According to MACE-MPA-0 (machine-learned potential), a neutral V_Cd center in zinc blende cadmium selenide (32-atom simulation cell, Se-rich chemical potentials) has a formation energy of 0.68 eV.
According to PBEsol, the Ga2NAs(11-20) surface (space group P3m1) (5.4 Å thick film) has a computed band gap of 0.54 eV.
According to SCAN, ordered Sn0.375Si0.625 (space group Cm) has a density of states within about 0.4 eV of the Fermi level of 0.159 states/eV per atom.
According to PBEsol, a neutral V_Sr center in SrZn2Sb2 (space group P-3m1) (30-atom host supercell) has a density of states within about 0.4 eV of the Fermi level of 0.221 states/eV per atom.